First-principles data

Formula, System, Method, Remark, Result
"InMe3 adsorbed on GaN(0001), with NH2 on three in four of the top Ga atoms and NH3 on the rest", "molecular adsorption, coverage 0.95 nm⁻²", r2SCAN+rVV10, the slab has an unscreened polarization field, shortest In-N bond length between adsorbate and surface 2.53 Å; largest change in In-C bond length on adsorption 0.020 Å
"InCl₃/NH-terminated TiN(111), NH filling the next N layer", "molecular adsorption, coverage 1.08 nm⁻²", rev-vdW-DF2, an idealized termination, shortest In-N bond length between adsorbate and surface 2.36 Å